Computed values

PET-OMAD-S+D3(BJ) (machine-learned potential) gives Te2P2Se [C2/m, No. 12] a volume per atom of 22 Å³ per atom.

r2SCAN predicts that LuAgZn2 [Fm-3m, No. 225] has a density of electronic states g(E) within roughly 0.2 eV on either side of the Fermi level of 0.331 states/eV per atom, a ⟨vF⟩ of 7.365 10⁵ m/s, a polarization-averaged intraband plasma energy of 5.362 eV and a direction-averaged ρλ of 13.52 10⁻¹⁶ Ω m².

PBEsol gives ordered Hg0.25Zn0.75Te0.25Se0.75 [Pm, No. 6] a Debye temperature from elastic wave velocities of 218.4 K.

PET-MAD-S 1.6 (machine-learned potential) gives SrPt3P [P4mm, No. 99] an E_f of -1.0 eV atom⁻¹.

HSE06 gives V5Pb [Cmmm, No. 65] an E_f of 0.1 eV atom⁻¹.

PET-OMat-S+D3(BJ) (machine-learned potential) gives HfSn2S6 [R-3, No. 148] a polycrystalline shear modulus in the Voigt-Reuss-Hill approximation of 23.52 GPa, a Hill-averaged Young's modulus of 59.24 GPa, a C11 of 122.5 GPa, a C12 of 38.15 GPa, a C13 of 15.44 GPa and a C33 of 42.88 GPa.

Stillinger-Weber (force field) predicts that ordered Zn0.5Hg0.5Se [P3m1, No. 156] has a C44 of 18.19 GPa, a Poisson's ratio (Voigt–Reuss–Hill average) of 0.328, a longitudinal acoustic velocity (polycrystalline average) of 3.594 km s⁻¹, a polycrystalline transverse sound velocity of 1.817 km s⁻¹ and a Debye temperature from elastic wave velocities of 206.6 K.

HSE06 predicts that Mg3BN3 (magnesium boron nitride) [P6_3/mmc, No. 194] (+1% biaxial strain in the (11-20) plane, other dimensions held) has a computed minimum vertical band gap of 2.581 eV, an elastic strain energy of 1.902 meV/atom and a half-trace of the in-plane stress tensor (compression negative) of 2.557 GPa.

PET-OMat-S (machine-learned potential) predicts that Cd3PbSe4 [Pmmm] has a volume per atom of 25 Å³ per atom.

HSE03 gives VMo [Fd-3m, No. 227] (remark: without LO-TO splitting) a highest phonon wavenumber at q = 0 (without LO–TO splitting) of 312 1/cm.

LDA predicts that CdSnGe2As4 [I-4] has an E_f of 0.1 eV atom⁻¹.

HSE06 gives ordered CaS0.25Se0.75 [Cmmm, No. 65] (-1.2% biaxial strain in the (001) plane) a computed minimum vertical band gap of 2.999 eV.